Simulation summary

KNa2BiO4 [P2/c] (gap: HSE06) was studied in the Bethe-Salpeter equation (on r2SCAN's bands, from HSE06's gap), where its photon energy of the first bright exciton (counted from HSE06's gap) equals 2.36 eV.